trigonal MgGeSe2 in #164 | vdW-DF-cx | electron band mass: 0.15 m_0
tetragonal GaBP2 in #115 | GGA-PBEsol (remark: doubtful: the gap is so narrow that the bands may be inverted) | electron band mass: 0.25 m_0
Mg4InNbO8 in F-43m | TASK (remark: doubtful) | electron band mass: 3.73 m_0
monoclinic ordered CaSn0.5Ge0.5Se2 in #10 | r²SCAN | electron band mass: 0.24 m_0
tetragonal CdBeGe2As4 in #82 | GGA-PBEsol (remark: doubtful) | electron band mass: 0.20 m_0
Cd5SSe3Te in R3m | r²SCAN+rVV10 | electron band mass: 0.09 m_0
trigonal Sn2SrTe3 in #164 | rev-vdW-DF2 | electron band mass: 0.14 m_0
trigonal RhLiAgNaH6 in #156 | r²SCAN | electron band mass: 0.54 m_0
LuInC3N6 in R3c | r²SCAN+SOC | electron band mass: 0.88 m_0
monoclinic ordered In2Se0.5S2.5 in #8 | r²SCAN+D3(BJ) (remark: doubtful) | electron band mass: 0.42 m_0
rhombohedral ordered Sc0.8Ga0.2N in #166 | r²SCAN+D3(BJ) | electron band mass: 0.34 m_0
SrNbOsGa in F-43m | MN15-L | electron band mass: 0.14 m_0
Au2P2SeS3 in P1 | HSE06+D3(BJ) (remark: doubtful) | electron band mass: 0.32 m_0
Ba2TiSnS6 in R-3 | r²SCAN | electron band mass: 1.41 m_0
rhombohedral Cd4BeS4Se in #160 | r²SCAN | electron band mass: 0.17 m_0
monoclinic PdCaBaO4 in #10 | vdW-DF3-opt1 | electron band mass: 1.64 m_0